crystal; symmetry; case; functional; remark; result
KBaAgHfS4; P-42c, #112; -; DFT (r2SCAN); -; volume 27.7 Å3/atom
PtNi3Cu3Al; R3m, #160; -; mBEEF; doubtful: it includes the strain energy of another functional's geometry; formation energy from the elements -0.19 eV atom⁻¹
Ge2TeS3; C2, #5; uniaxial [010] strain of -1%; TASK; -; reciprocal of the direction-averaged inverse hole effective mass 1.412 m_0
PdAu6In; I4/mmm; -; r2SCAN+D3(BJ)-ATM; -; computed band-gap energy 0.00 eV